DFT results

Task: estimate the optB86b-vdW result for ScSi3 (Pm-3m) (in the unit cell of ScGa3).
Answer: K_0 65 GPa

Q: What does PBE give for Hg3Zn5Se8 (P3m1)?
A: The formation energy is -0.49 eV per atom.

Task: estimate the PET-MAD-S 1.6+D3(BJ) (machine-learned potential) result for InGaSeTe (P-6m2).
Answer: formation energy -0.56 eV per atom

Task: estimate the PBEsol result for LaScAl2O6 (P4/mmm).
Answer: calculated lowest direct band-gap energy E_dir 2.459 eV

Q: What does PBEsol give for 15R-silicon carbide?
A: The formation energy is -0.27 eV per atom.
In experiments on it, the formation enthalpy is -65.6 kJ/mol (15R, 298 K).

Q: What does PBE give for Co2NiSi6 (C2/m) (C2/m order)?
A: The DOS within ~0.4 eV of E_F is 0.234 states/eV per atom.

Task: estimate the PBE result for Tm5Ni2Sb (I4/mcm).
Answer: cell length a 7.511 Å and unit-cell parameter c 13.22 Å

Task: estimate the PBEsol result for Hf2ZrSnO8 (Pmm2).
Answer: formation energy -3.03 eV per atom

Task: estimate the PBEsol result for InAlAsSb (Pmm2).
Answer: crystallographic density D_x 4.930 g cm⁻³, mean nearest-neighbour distance 2.584 Å, cell length a 4.298 Å, b-axis lattice constant 4.341 Å, unit-cell parameter c 6.110 Å and In-site bond length averaged over the 4 nearest neighbours 2.714 Å

Q: What does PBE give for CaMnO2 (C2/m)?
A: The electron band mass is 0.92 m₀.

Task: estimate the LDA result for TiNbO4 (P-4m2).
Answer: formation energy -3.11 eV per atom

Q: What does HSE06@PBE give for HfZrO4 (P21/m)?
A: The calculated lowest direct band-gap energy E_dir is 6.381 eV.